Computed values

Within r²SCAN+D3(BJ), S5 Sb8 Se1 Te6 (#8) (remark: doubtful: it includes the strain energy of another functional's geometry) is found to have an energy of mixing from Sb4Se3Te3 and Sb4S3Te3 in the R3m structure of -2.683 meV/atom. The (1 1 0) facet of Ca1 Mg3 Sr2 (#123) (5.7 Å film) was studied in HSEsol, where its density of states within about 0.2 eV of the Fermi level equals 0.814 states/eV per atom.